First-principles data

formula	case	method	remark	result
fully NH-covered TiN(111), with NH on the N sites that continue the bulk lattice	F atom (bonded to Ti of the surface) of reacted NF3 (split into F2HN (with H from the slab, with no bond to the surface) and F (on Ti)), surface concentration Γ = 1.08 nm⁻²	PBEsol ΔSCF on r2SCAN+rVV10 geometries	its lab check passed, but had no case like this; an idealized termination; other products may be lower	core-level F 1s binding energy (from the Fermi level, calibrated to one measured line) 684.95 eV
Si0.5Ge0.5(100)-(2×1), with one H on each dimer atom	F atom (in F3S; bonded to S; F-S 1.75 Å; one of 2 alike) of reacted SF4 (split into F3S (on Ge) and F (on Si)), coverage 0.82 per nm²	PBEsol ΔSCF on r2SCAN+rVV10 geometries	its lab check passed, but had no case like this; one random arrangement of the alloy; other products may be lower	core-level F 1s binding energy (from the vacuum level of the adsorbate-free surface, calibrated to one measured line) 688.82 eV
bare monoclinic HfO2(001)	F atom (in F4Mo; bonded to Mo, and to 2 Hf of the surface) of reacted MoF6 (split into F4Mo (on Hf and O) and 2 × F (on Hf)), coverage 0.95 per nm²	r2SCAN ΔSCF on r2SCAN+rVV10 geometries	its lab check passed, but had no case like this; the surface is metastable, as it has a lower form; other products may be lower	core-level F 1s binding energy (from the vacuum level of the adsorbate-free surface, calibrated to one measured line) 691.57 eV
(2×1)-reconstructed Si(100) surface with one Si–NH₂ and one Si–H per dimer, all Si–NH₂ on the same side of the row	F atom (bonded to B; one of 3 alike) of intact adsorbed BF3, surface concentration Γ = 0.85 nm⁻²	r2SCAN ΔSCF on r2SCAN+rVV10 geometries	its lab check passed, but had no case like this	core-level F 1s binding energy (from the vacuum level of the adsorbate-free surface, calibrated to one measured line) 690.08 eV